{"compound": "Sc4IrZn3", "space_group": "P4/mmm", "method": "r²SCAN", "formation energy [eV per atom]": -0.62}
{"compound": "Ru5TiSi4", "space_group": "P4/mmm", "method": "MACE-MPA-0 (machine-learned potential)", "formation energy [eV per atom]": -0.68}
{"compound": "MoTaSi", "space_group": "P-62m", "method": "BEEF-vdW", "formation energy [eV per atom]": -0.53}
{"compound": "In2Ca2O5", "space_group": "I-42m", "method": "r²SCAN", "formation energy [eV per atom]": -2.29}